Calculated properties

The (101) surface plane of calcium-ferrite-type CaGa2O4 (terminated by O (out of GaO) over O, Ga (out of GaO) and Ca) was studied in r2SCAN, where its energy of filled surface states above the top of the valence band equals 1.13 eV, its unoccupied surface-state position below the conduction band edge equals 0.49 eV and its mean in-plane tensile surface stress equals 1.3 N/m. The (010) surface plane of SrB4O7 (strontium tetraborate) (Pmn2_1) (terminated by 2 O over 2 B and SrO) was studied in r2SCAN, where its energy of filled surface states above the top of the valence band equals 0.70 eV, its unoccupied surface-state position below the conduction band edge equals 2.41 eV and its mean in-plane tensile surface stress equals -0.3 N/m.